Simulation summary

crystal	symmetry	case	functional	result
tricopper germanide	Pm-3m	-	DFT-PBE	bulk elastic modulus 124 GPa
ordered Zn₀.₅Cd₀.₅SnO₃	R3	at 10 GPa	DFT-PBEsol	computed band gap 1.41 eV
MgHgH₃F	Amm2	-	DFT-PBEsol	cell parameter a 3.072 Å; unit-cell parameter b 6.518 Å; lattice parameter c 7.134 Å; density ρ 5.740 g/cm³; avg. NN distance rNN 1.896 Å
Li6NCl3	I4/m	on the lattice of Li6NBr3	PBEsol+D3(BJ)	computed band gap 2.30 eV